{"formula": "CdZnBe2Te4", "sg": "I-42m, no. 121", "xc": "r2SCAN+rVV10", "formation energy [eV per atom]": -0.45}
{"formula": "CdZn(OH)4", "sg": "P21", "xc": "r2SCAN+D4", "volume [Å³ per atom]": 8.9}
{"formula": "Sc4Ir7Ge6", "sg": "Im-3m, no. 229", "xc": "PBE", "volume [Å³ per atom]": 16.2}
{"formula": "TlCoF4", "sg": "P4/mbm, no. 127", "xc": "r2SCAN+U", "density [g/cm³]": 6.29, "energy above competing phases [meV/atom]": 69}
{"formula": "Cu4Fe5O9", "sg": "Pm, no. 6", "xc": "r2SCAN+U", "density [g/cm³]": 5.51, "energy above competing phases [meV/atom]": 47}
{"formula": "NaAg2TiS4", "sg": "P-42m, no. 111", "xc": "r²SCAN", "magnetic moment [μB per atom]": 0.00}
{"formula": "TiMn3P2", "sg": "Pmn2_1, no. 31", "xc": "r²SCAN", "largest atomic moment [μB]": 3.45, "magnetisation [T]": 0.00, "size of the spin polarisation at Fermi level [%]": 0.0, "lead of parallel spins over the best other order [meV per magnetic atom]": -53.9}
{"formula": "Ga4NbO8", "sg": "C2/m, no. 12", "xc": "a test of r2SCAN's magnetic order (no splitting calculated)", "mean altermagnetic splitting in HSE06 [eV]": 0.000}
{"formula": "MnFeO4", "sg": "Imma, no. 74", "xc": "HSE06", "theoretical band gap [eV]": 2.93}
{"formula": "CuBe2AlSe4", "sg": "Pmn2_1, no. 31", "xc": "HSE06", "theoretical least direct gap [eV]": 3.43}
{"formula": "Ni3Cu", "sg": "I4/mmm", "xc": "PBE", "largest atomic moment [μB]": 0.59, "magnetisation [T]": 0.42, "size of the spin polarisation at Fermi level [%]": 68, "lead of parallel spins over the best other order [meV per magnetic atom]": 31}
{"formula": "Cs2PdAs2", "sg": "Cmcm, no. 63", "xc": "HSE06", "theoretical least direct gap [eV]": 1.77}